First-principles data

DFT (r2SCAN) run on intermetallic CeFe₂Al₁₀ (Cmcm, No. 63) finished: largest spin magnetic moment in an atom-centered sphere = 1.23 μB, energy by which the best altermagnetic configuration is favored over the best non-altermagnetic one = -6.5 meV per magnetic atom
r²SCAN+U run on manganese tin fluoride MnSnF₆ (R3̄, No. 148) finished: largest spin magnetic moment in an atom-centered sphere = 4.28 μB
r²SCAN+U run on silver copper chloride Ag₂Cu₃Cl₈ (C2/m, No. 12) finished: largest spin magnetic moment in an atom-centered sphere = 0.58 μB
DFT (r2SCAN) run on intermetallic MnAu₃Zn₄ (C2/m, No. 12) finished: largest spin magnetic moment in an atom-centered sphere = 3.96 μB
r²SCAN+U run on CuBa₂TeO₆ (I4/mmm, No. 139) finished: largest spin magnetic moment in an atom-centered sphere = 0.72 μB
DFT (r2SCAN) run on intermetallic HfTiCuZn (F4̄3m, No. 216) finished: largest spin magnetic moment in an atom-centered sphere = 0.97 μB
r²SCAN+U run on InVO₅P (P1̄, No. 2) finished: largest spin magnetic moment in an atom-centered sphere = 1.52 μB
r²SCAN+U run on Sr₂CoSe₂O₆Cl₂ (P2₁/c, No. 14) finished: largest spin magnetic moment in an atom-centered sphere = 2.62 μB, energy by which the best altermagnetic configuration is favored over the best non-altermagnetic one = -2.4 meV per magnetic atom
r²SCAN+U run on CoZnP₂O₇ (P1̄, No. 2) finished: largest spin magnetic moment in an atom-centered sphere = 2.62 μB
DFT (r2SCAN) run on intermetallic MnIr₄ (I4/m, No. 87) finished: largest spin magnetic moment in an atom-centered sphere = 3.54 μB
DFT (r2SCAN) run on intermetallic YSc₂Fe (P2₁/m, No. 11) finished: largest spin magnetic moment in an atom-centered sphere = 2.47 μB, energy by which the best altermagnetic configuration is favored over the best non-altermagnetic one = -82 meV per magnetic atom
r²SCAN+rVV10 run on sodium manganese hafnium telluride Na₂MnHf₂Te₆ (C2/m, No. 12) finished: largest spin magnetic moment in an atom-centered sphere = 4.45 μB